Computed values

At the PW6B95-D3(BJ)//ωB97X-D3(BJ) level, the gas-phase silylation Ir(C2H4)2Cp + SiH4 → Ir(C2H4)2(SiH3) + CpH (remark: not checked against measurements) shows a 298 K reaction enthalpy of 118.9 kJ/mol.
At the PBEsol level, a (0001)-oriented Ti surface (space group #194) (non-reconstructed) (remark: not checked against measurements) shows a work function φ of 4.52 eV. In the lab, Ti (hcp, P63/mmc) shows a work function of 4.45 eV ((0001) face).
According to r²SCAN-D4//ωB97X-D3(BJ), the dissociation of an isolated MoOCl2 molecule into MoCl2 and O⁻ upon capture of a free electron (remark: not checked against measurements) has a thermochemical threshold at 0 K of 5.29 eV.
According to PBEsol, the band of the bend of H bonded to two Si (one mode per cell) at the reacting site after the step SiH3* → SiH* + H2(g) (at two bonded surface atoms (Ge-SiH3 and Ge-H)) on otherwise H-covered Si(110) (1.3 nm² cell) (remark: not checked against measurements; the product may have lower forms; rough, from few k-points) has a sum of the two in-plane components of the infrared intensity per cell of 930 km/mol.